First-principles data

OH-terminated amorphous SiO2 (4.1 OH nm⁻²), C atom (in a molecule with no bond to the surface; bonded to H, O and C) of intact adsorbed benzaldehyde, coverage 0.69 per nm²
functional: PBEsol ΔSCF on r2SCAN+rVV10 geometries
remark: not checked against measurements; one small patch, and a learned potential made the glass; the surface is metastable, as it has a lower form; at best metastable, as a reacted form is lower
core-level C 1s binding-energy shift (relative to C bonded to H, O and C in gaseous benzaldehyde): 0.12 eV